Calculations on AlCl4 adsorbed on the Al-terminated NiAl(100) surface with RPBE//rev-vdW-DF2 (remark: the same calculation in rev-vdW-DF2 missed its lab check; some starts fell apart, so it may be short-lived) yield a formation energy E_f with respect to solid aluminum and gaseous HCl and H2 of -5.92 eV.
Calculations on the lithium–calcium complex (Li_i–Ca_Ga) in monoclinic Ga2O3 (charge +1, spin 1/2, on the Ga site with 6 O at a mean 2.00 Å, about C1 symmetry, nucleus: Ga with 6 O at 1.94 to 2.07 Å, 2.07 Å from the atom with the most spin) with HSE06 yield a ⁶⁹Ga quadrupolar coupling constant C_Q of 16.8 MHz, a η_Q of 0.49, a Voronoi spin population of the atom of -0.005 electrons, an atomic s spin population ρ_s (PAW sphere) of -0.003 electrons and a N_p↑ − N_p↓ in the atom's PAW sphere of -0.005 electrons.
With HSE06 ΔSCF on r²SCAN+rVV10 geometries, we obtain for a surface Hf atom (bonded to 7 O and F; 5.5 Å below the adsorbate-free surface's top heavy atom) beside intact adsorbed NMe3 on fluorinated (-111) surface of monoclinic HfO2 with 18.3 F atoms per nm² (coverage 0.76 per nm²) (remark: its lab check passed, but had no case like this; the surface is metastable, as it has a lower form; a bond of the surface opens; less sure for a transition metal in a compound) a Hf 4f7/2 core-level shift with respect to the substrate line of 0.12 eV.
With binary-encounter-Bethe (BEB) theory on Hartree-Fock orbitals with an ωB97M-V threshold, we obtain for gaseous GeH2(CF3) (name: dihydrido(trifluoromethyl)germanium) (remark: this method missed its lab check) a peak electron-impact total ionization cross section (TICS) of 7.83 Å².
Calculations on the reaction Al(C2H5)3* → Al(C2H5)2* + C2H5* on Al-terminated RuAl(100) precovered with 1.9 dmbd per nm² (1.61 nm² cell, dmbd: 2,3-dimethylbutadiene) with RPBE//rev-vdW-DF2 (remark: the layer rearranges into a higher form than its reference, and a lower one may exist; the clean surface's cell may differ in width) yield a ΔE_TS relative to the clean surface (gas-phase reference for both) of 2.13 eV.
Calculations on a selenium atom occupying a nitrogen lattice site in anosovite-type N5Ta3 (on the 8f site with 3 Ta neighbours at a mean 2.01 Å) with HSE06 (remark: this method missed its lab check) yield an ε(+3/+1) − E_v of 1.06 eV and an E_c − ε(+3/+1) of 1.21 eV.
With transition-state theory on HSE06-D3(BJ)//r²SCAN+rVV10, we obtain for the etch step (*Ge)SiBr3 → *GeBr + SiBr2(g) (SiBr2 leaving) on Ge(111) surface with each topmost Ge atom bonded to one H atom (1.25 nm² cell) (remark: r2SCAN+rVV10 missed its lab check on barriers; the products lie above the transition state; the saddle may be that of another motion) a log10(k/s⁻¹) for barrier crossing at 25 °C of -16.6, a log10(k/s⁻¹) for barrier crossing at 250 °C of -3.7 and a log10(k/s⁻¹) for barrier crossing at 600 °C of 3.2.
With PBEsol at r²SCAN's lattice, we obtain for the vacancy–silicon complex (V_Al–Si_Al) in AlN (charge +1, C1 symmetry) (remark: the ground state's spin is unsure) a defect bond length d_Si-N (shortest) of 1.736 Å.
With ωB97M-V/SMD//B3LYP-D4 with 12 explicit outer waters, we obtain for the acid dissociation [Sn(C2H4NO2)(H2O)2]⁺ ⇌ [Sn(C2H4NO2)(OH)(H2O)] + H⁺ in water (ligand, in any protonation state: glycinate) (remark: this method missed its lab check; the method's mean absolute error on like measurements is 1.6 log units) a dissociation constant (pKa, 25 °C) of 3.1 and a standard Gibbs free energy of reaction at 25 °C of 18.0 kJ mol⁻¹.
Calculations on an O atom (neighbours Ga at 1.90 Å (which has 4 O), Ga at 1.95 Å (5 O), In at 2.07 Å (6 O)) in amorphous In-Ga-Zn oxide (In:Ga:Zn = 3:2:1) (defect-free, quenched sample 3, 1 eV broadening, energy scale calibrated to ZnO's measured peak) with r²SCAN with a full core hole (remark: not checked against measurements; a learned potential made the glass) yield an oxygen K-edge photoabsorption cross section at peak 1 of 3 of 0.88 Mb, an O K-edge XANES peak height (absolute cross section, 2nd of 3 peaks) of 0.96 Mb and an O K-edge absorption cross section at the 3rd of 3 peaks of 0.54 Mb.
Calculations on the reaction OH* + EtOH → OEt* + H2O (surface group's replacement) on α-cristobalite SiO2(101) with 4.9 single silanols per nm² (1.63 nm² cell) with HSE06-D3(BJ)//r²SCAN+rVV10 with a ωB97M-V cluster correction (remark: not checked against measurements) yield a barrier height ΔE‡ referenced to the adsorbed reactant state of 1.52 eV, a transition state energy E_TS referenced to the non-interacting reactants of 0.68 eV and a back-reaction barrier from the surface-bound products of 1.50 eV.
Calculations on a silver atom occupying a titanium lattice site in rutile O2Ti [P42/mnm] (charge 0, spin 1/2, about D2h symmetry, nucleus: Ag with 6 O at 2.00 to 2.09 Å, part of the defect and with the most spin) with HSE06 (remark: this charge is never the stable one) yield a Voronoi spin population of the atom of 0.395 electrons, an atomic s spin population ρ_s (PAW sphere) of -0.003 electrons, a N_p↑ − N_p↓ in the atom's PAW sphere of -0.005 electrons and a d contribution to the site's PAW-sphere spin magnetisation of 0.409 electrons.